We ran LAK ΔSCF on r²SCAN geometries on an O atom (neighbours Ga at 1.86 Å (which has 4 O), Ga at 1.87 Å (4 O), Ga at 2.05 Å (5 O), Zn at 2.17 Å (4 O)) in glassy InGaZnO$_{4}$ (pristine, quenched model 7) (remark: not checked against measurements; a learned potential made the glass) and found that its E$_{B}$(O 1s) − ⟨E$_{B}$(O 1s, defect-free film)⟩ is 0.73 eV.
When an O atom (in C3H6O; bonded to C, and to Si of the surface) of reacted acetone (inserted into a surface Si-O bond) on non-crystalline SiO$_{2}$ carrying 4.1 fluorine atoms per nm² of surface (surface concentration Γ = 0.69 nm⁻²) is calculated with PBEsol ΔSCF on r²SCAN+rVV10 geometries (remark: not checked against measurements; one small patch, and a learned potential made the glass; the surface is metastable, as it has a lower form; other products may be lower), the core-level O 1s binding-energy shift (relative to O bonded to C in gaseous acetone) is 0.39 eV.